Relaxed structures from a DFT study of one Sc atom on free-standing monolayer 1H-MoTe2 with two Te vacancies, one in each face and as close as they can be

They can include metastable forms and reference structures, such as a clean host or a free molecule. Learned potentials proposed many of the starting structures, and made any amorphous part.

A slab (Mo21ScTe40, net moment 1 μB), relaxed in r2SCAN+rVV10:
62
Lattice="15.928 3.0653 0 -10.6187 12.2614 0 0 0 18" pbc="T T F"
Te -1.706 2.992 7.069
Te 1.709 2.98 7.073
Te 5.297 3.044 7.101
Te 8.902 3.07 7.112
Te 12.565 3.077 7.099
Te -3.534 6.107 7.097
Te 0.001 6.13 7.087
Te 3.526 6.091 7.099
Te 7.085 6.114 7.099
Te 10.644 6.118 7.098
Te -5.335 9.202 7.092
Te -1.779 9.206 7.093
Te 1.784 9.214 7.097
Te 5.302 9.185 7.081
Te 8.829 9.205 7.103
Te -7.252 12.26 7.097
Te -3.59 12.274 7.107
Te 0.006 12.281 7.094
Te 3.565 12.328 7.059
Te 7.036 12.322 7.062
Mo 5.302 13.53 8.809
Mo 1.401 0.925 8.867
Mo 5.222 1.02 8.89
Mo 3.509 4.029 8.886
Mo 14.526 4.006 8.869
Mo 0.001 4.067 8.873
Mo 7.089 4.072 8.895
Mo 10.709 4.092 8.89
Mo 5.303 7.136 8.888
Mo 8.855 7.147 8.892
Mo 12.423 7.107 8.885
Mo -5.313 7.151 8.884
Mo -1.769 7.151 8.883
Mo 1.771 7.154 8.883
Mo -7.135 10.214 8.872
Mo -3.563 10.221 8.886
Mo 0.003 10.232 8.883
Mo 3.579 10.249 8.875
Mo 7.029 10.245 8.877
Mo -1.776 13.282 8.891
Mo 1.814 13.29 8.872
Te 12.605 3.079 10.646
Te -7.294 12.266 10.645
Te 3.624 12.366 10.643
Te 6.978 12.365 10.643
Te 1.688 2.949 10.664
Te -1.688 2.963 10.669
Te 5.294 3.048 10.681
Te 8.903 3.069 10.674
Te -3.531 6.107 10.672
Te 0 6.125 10.67
Te 3.522 6.091 10.672
Te 7.082 6.119 10.684
Te 10.645 6.125 10.681
Te -5.342 9.203 10.669
Te -1.776 9.204 10.675
Te 1.79 9.221 10.666
Te 5.301 9.187 10.678
Te 8.823 9.217 10.667
Te -3.59 12.27 10.673
Te 0.018 12.278 10.67
Sc 5.308 15.159 10.941

A slab (Mo21ScTe40, net moment 1 μB), relaxed in r2SCAN+rVV10:
62
Lattice="15.928 3.0653 0 -10.6187 12.2614 0 0 0 18" pbc="T T F"
Te 1.813 3.044 7.065
Te 8.898 3.05 7.138
Te 12.469 2.994 7.105
Te 5.362 3.06 7.125
Te 0.025 6.069 7.147
Te 3.586 6.123 7.15
Te 7.128 6.147 7.144
Te -1.769 9.138 7.143
Te 1.793 9.18 7.136
Te -7.054 12.248 7.065
Te -3.533 12.235 7.135
Te -0.015 12.211 7.123
Te 3.536 12.319 7.107
Te -1.625 2.781 7.205
Te -3.505 6.025 7.171
Te 10.685 6.111 7.167
Te -5.324 9.168 7.154
Te 5.339 9.247 7.159
Te 8.823 9.247 7.178
Te 6.923 12.485 7.203
Mo 1.815 1.013 8.858
Mo 5.312 1.024 8.918
Mo 14.355 3.593 8.934
Mo 0.103 3.999 8.919
Mo 3.584 4.042 8.919
Mo 10.687 4.048 8.932
Mo 7.127 4.088 8.93
Mo -5.285 7.122 8.949
Mo -1.748 7.089 8.94
Mo 1.794 7.132 8.931
Mo 5.355 7.171 8.939
Mo 8.885 7.161 8.948
Mo -3.537 10.191 8.931
Mo 0.005 10.18 8.93
Mo 3.548 10.246 8.932
Mo -7.084 10.29 8.921
Mo 1.745 13.238 8.929
Mo -1.76 13.253 8.927
Mo 5.002 13.651 8.938
Mo 12.49 7.023 8.96
Mo 7.042 10.335 8.961
Te -1.594 2.769 10.704
Te 1.816 3.001 10.741
Te 8.898 3.044 10.719
Te 12.463 2.984 10.743
Te 5.362 3.059 10.72
Te -3.5 6.04 10.73
Te 0.033 6.06 10.715
Te 3.58 6.111 10.709
Te 7.119 6.135 10.733
Te 10.67 6.094 10.728
Te -1.767 9.146 10.724
Te -5.327 9.187 10.716
Te 1.789 9.18 10.726
Te 5.318 9.234 10.73
Te 8.831 9.24 10.727
Te -3.539 12.242 10.716
Te -0.017 12.213 10.732
Te -7.094 12.276 10.74
Te 3.525 12.316 10.746
Te 6.931 12.517 10.707
Sc 0.414 0.238 10.935

A slab (Mo21ScTe40, net moment 1 μB), relaxed in r2SCAN+rVV10:
62
Lattice="15.928 3.0653 0 -10.6187 12.2614 0 0 0 18" pbc="T T F"
Te 8.639 2.98 7.098
Te -3.479 6.241 7.086
Te -7.041 12.133 7.129
Te -0.05 12.229 7.144
Te 7.253 12.256 7.095
Te 5.21 3.014 7.206
Te 12.204 2.973 7.166
Te -1.709 3.088 7.203
Te 3.519 6.08 7.23
Te 7.049 6.125 7.216
Te 0.07 6.163 7.189
Te -5.205 9.148 7.189
Te -1.678 9.188 7.206
Te 8.894 9.175 7.207
Te 1.888 9.304 7.227
Te 5.336 9.266 7.227
Te -3.553 12.208 7.205
Te 1.665 2.722 7.293
Te 10.674 6.093 7.285
Te 3.793 12.643 7.305
Mo 1.803 0.427 9
Sc 14.666 3.13 9.002
Mo 10.26 3.845 8.999
Mo 3.46 3.976 9
Mo 7.001 4.048 9
Mo 0.039 4.149 9
Mo -3.417 4.428 9
Mo 12.609 4.931 9
Mo -5.223 7.117 9
Mo -1.734 7.14 9
Mo 8.838 7.145 9
Mo 1.8 7.211 9
Mo 5.297 7.169 9
Mo -6.945 10.144 9
Mo -3.469 10.168 9
Mo 7.157 10.248 9
Mo 0.056 10.261 9
Mo 3.647 10.408 9
Mo -5.324 13.227 9
Mo 1.612 13.206 9
Mo -1.803 13.263 9
Mo 5.919 13.495 9
Te 1.665 2.723 10.708
Te 10.674 6.093 10.714
Te 3.793 12.643 10.696
Te 5.211 3.014 10.794
Te 12.203 2.973 10.834
Te -1.709 3.088 10.797
Te 3.52 6.08 10.77
Te 7.049 6.125 10.784
Te 0.07 6.163 10.811
Te -5.205 9.148 10.811
Te -1.678 9.188 10.794
Te 8.894 9.175 10.792
Te 1.888 9.304 10.773
Te 5.336 9.266 10.773
Te -3.552 12.208 10.795
Te 8.639 2.98 10.901
Te -3.479 6.241 10.914
Te -7.041 12.133 10.871
Te -0.05 12.229 10.856
Te 7.253 12.256 10.905

A slab (Mo21ScTe40, net moment 1 μB), relaxed in r2SCAN+rVV10:
62
Lattice="15.928 3.0653 0 -10.6187 12.2614 0 0 0 18" pbc="T T F"
Te -6.98 12.101 6.826
Te -1.855 3.278 6.854
Te 0.009 6.254 6.912
Te 7.111 12.294 6.949
Te 1.549 2.763 6.957
Te 5.21 3.012 6.965
Te 10.546 6.044 7.019
Te 3.459 6.08 7.036
Te 6.983 6.121 7.026
Te -3.566 6.154 6.972
Te -5.237 9.147 6.974
Te 5.249 9.261 7.048
Te 8.85 3.082 7.149
Te -1.722 9.243 7.06
Te 8.815 9.18 7.057
Te 1.819 9.316 7.103
Te -3.487 12.275 7.051
Te 0.081 12.377 7.138
Te 3.654 12.564 7.303
Te 12.949 3.298 7.913
Mo -0.523 1.414 8.364
Mo 1.87 0.415 8.678
Mo 3.391 3.922 8.738
Mo -0.086 4.234 8.684
Mo 6.909 4.069 8.818
Mo -1.759 7.121 8.789
Mo 8.791 7.096 8.824
Mo -5.276 7.159 8.804
Mo 1.707 7.168 8.815
Mo 5.237 7.171 8.819
Mo 12.214 7.192 8.776
Mo -6.991 10.137 8.78
Mo -3.553 10.206 8.821
Mo 7.036 10.264 8.818
Mo -5.366 13.247 8.773
Mo 5.845 13.649 8.836
Mo 0.011 10.285 8.889
Mo 3.604 10.318 8.906
Mo -1.768 13.279 8.917
Mo 10.552 4.166 8.983
Mo 1.633 13.254 9.151
Te 1.466 2.649 10.327
Te -1.835 2.914 10.321
Sc 14.586 3.057 10.507
Te 3.441 6.007 10.54
Te 5.122 2.999 10.58
Te -3.536 6.117 10.608
Te -0.021 6.108 10.62
Te 6.973 6.118 10.608
Te -5.266 9.149 10.63
Te -1.78 9.161 10.603
Te 1.797 9.219 10.64
Te 5.316 9.198 10.646
Te 8.824 9.198 10.569
Te -7.074 12.135 10.647
Te -3.613 12.25 10.621
Te 8.657 3.099 10.658
Te 10.536 6.204 10.691
Te 7.186 12.295 10.674
Te 3.779 12.47 10.693
Te -0.134 12.177 10.847
Te 11.913 2.98 11.174

A slab (Mo21ScTe40, net moment 1 μB), relaxed in r2SCAN+rVV10:
62
Lattice="15.928 3.0653 0 -10.6187 12.2614 0 0 0 18" pbc="T T F"
Te 11.925 2.966 6.965
Te -6.906 12.107 7.024
Te 0.002 6.143 7.127
Te -0.126 12.163 7.124
Te -1.754 2.787 7.249
Te 1.712 2.858 7.239
Te 5.22 3.012 7.181
Te 8.651 3.041 7.225
Te -3.524 5.986 7.226
Te 3.487 6.114 7.238
Te 10.517 6.107 7.194
Te 6.972 6.177 7.217
Te -5.262 9.091 7.191
Te -1.778 9.116 7.216
Te 8.791 9.226 7.225
Te 1.817 9.286 7.245
Te 5.257 9.349 7.211
Te -3.544 12.192 7.184
Te 7.091 12.422 7.179
Te 3.668 12.749 7.35
Mo 2.25 0.689 9
Mo 0.026 1.58 9
Sc 13.646 3.337 9
Mo 3.502 4.003 9
Mo 6.893 4.096 9
Mo 10.389 4.096 9
Mo -0.046 4.234 9
Mo 12.324 6.985 9
Mo -5.289 7.086 9
Mo -1.749 7.058 9
Mo 1.712 7.161 9
Mo 8.774 7.161 9
Mo 5.232 7.26 9
Mo -6.983 10.193 9
Mo -3.552 10.162 9
Mo -0.038 10.207 9
Mo 7.036 10.347 9
Mo 3.57 10.458 9
Mo -5.283 13.234 9
Mo -1.83 13.205 9
Mo 1.437 13.239 9
Mo 5.767 13.848 9
Te 3.668 12.749 10.649
Te -1.754 2.787 10.751
Te 1.712 2.858 10.761
Te 5.22 3.012 10.819
Te 8.651 3.041 10.775
Te -3.524 5.986 10.774
Te 3.487 6.114 10.762
Te 10.517 6.106 10.806
Te 6.972 6.177 10.783
Te -5.262 9.091 10.809
Te -1.778 9.116 10.784
Te 8.791 9.226 10.775
Te 1.817 9.285 10.755
Te 5.257 9.349 10.789
Te -3.545 12.192 10.816
Te 7.091 12.422 10.821
Te 0.002 6.143 10.873
Te -0.126 12.163 10.876
Te 11.925 2.966 11.035
Te -6.906 12.107 10.976

A slab (Mo21ScTe40, net moment 1 μB), relaxed in r2SCAN+rVV10:
62
Lattice="15.928 3.0653 0 -10.6187 12.2614 0 0 0 18" pbc="T T F"
Te 7.331 12.149 6.983
Te 12.2 3.065 7.072
Te 1.782 3.267 7.14
Te 0.069 6.287 7.143
Te -5.074 9.09 7.101
Te 3.512 12.523 7.122
Te 5.212 3.044 7.219
Te 8.73 3.093 7.207
Te -3.388 6.036 7.199
Te 10.673 6.126 7.212
Te 7.078 6.181 7.207
Te 3.586 6.283 7.217
Te -1.706 9.24 7.218
Te 1.841 9.37 7.218
Te 5.342 9.369 7.214
Te -3.646 12.263 7.178
Te -0.111 12.328 7.189
Te -1.575 2.877 7.26
Te 8.957 9.201 7.262
Te -7.346 12.126 7.324
Sc 1.006 1.267 9
Mo 13.817 3.862 9
Mo -3.421 4.005 9
Mo 6.978 4.118 9
Mo 10.523 4.086 9
Mo 3.545 4.219 9
Mo 0.058 4.344 9
Mo -5.102 7.142 9
Mo 8.893 7.13 9
Mo -1.686 7.173 9
Mo 1.799 7.303 9
Mo 5.366 7.304 9
Mo -6.734 9.905 9
Mo -3.515 10.235 9
Mo 0.025 10.325 9
Mo 7.156 10.349 9
Mo 3.613 10.435 9
Mo -9.215 10.639 9
Mo -5.4 13.222 9
Mo -1.904 13.302 9
Mo 1.6 13.39 9
Mo 4.52 14.113 8.999
Te -1.575 2.877 10.74
Te 8.957 9.201 10.738
Te -7.346 12.126 10.676
Te 5.212 3.044 10.781
Te 8.73 3.093 10.793
Te -3.389 6.036 10.801
Te 10.673 6.126 10.787
Te 7.078 6.182 10.793
Te 3.586 6.283 10.783
Te -1.706 9.24 10.782
Te 1.841 9.37 10.781
Te 5.342 9.369 10.786
Te -3.646 12.262 10.822
Te -0.111 12.328 10.811
Te 12.2 3.065 10.927
Te 1.782 3.267 10.861
Te 0.069 6.287 10.857
Te -5.074 9.09 10.899
Te 3.512 12.524 10.877
Te 7.331 12.149 11.017

A slab (Mo21ScTe40, net moment 1 μB), relaxed in r2SCAN+rVV10:
62
Lattice="15.928 3.0653 0 -10.6187 12.2614 0 0 0 18" pbc="T T F"
Te -1.778 3.064 7.065
Te 12.373 3.082 7.065
Te -3.527 6.118 7.136
Te 7.033 6.136 7.147
Te 10.59 6.148 7.129
Te -5.264 9.177 7.125
Te -1.726 9.195 7.144
Te 8.83 9.216 7.14
Te -7.134 12.199 7.107
Te -3.544 12.258 7.136
Te 7.095 12.337 7.108
Te 1.647 2.787 7.206
Te 5.242 3.036 7.161
Te 8.823 3.079 7.15
Te 0.025 6.101 7.158
Te 3.501 6.053 7.18
Te 1.838 9.249 7.174
Te 5.286 9.234 7.172
Te 0.034 12.283 7.15
Te 3.707 12.5 7.206
Mo 1.598 0.54 8.94
Mo -0.067 4.015 8.923
Mo 7.033 4.087 8.941
Mo 10.626 4.115 8.921
Mo 14.123 4.103 8.86
Mo -5.296 7.145 8.929
Mo -1.756 7.138 8.934
Mo 12.38 7.124 8.92
Mo 8.816 7.165 8.933
Mo -7.033 10.189 8.93
Mo -3.514 10.211 8.932
Mo 0.037 10.237 8.943
Mo 7.073 10.267 8.935
Mo -5.343 13.246 8.933
Mo -1.773 13.285 8.933
Mo 1.79 13.388 8.921
Mo 5.634 13.672 8.936
Mo 3.449 3.968 8.963
Mo 5.276 7.149 8.952
Mo 1.779 7.159 8.952
Mo 3.593 10.343 8.964
Te 1.615 2.776 10.709
Te -1.783 3.017 10.746
Te 5.264 3.023 10.732
Te 8.836 3.079 10.712
Te 12.408 3.106 10.747
Te -3.531 6.111 10.718
Te 0.009 6.089 10.717
Te 3.503 6.063 10.731
Te 7.048 6.133 10.736
Te 10.591 6.149 10.72
Te -5.265 9.175 10.733
Te -1.734 9.193 10.727
Te 1.821 9.246 10.733
Te 5.309 9.23 10.73
Te 8.836 9.219 10.723
Te -7.124 12.191 10.747
Te -3.542 12.255 10.728
Te 0.038 12.295 10.716
Te 7.106 12.337 10.745
Te 3.702 12.535 10.708
Sc 15.5 3.281 10.935
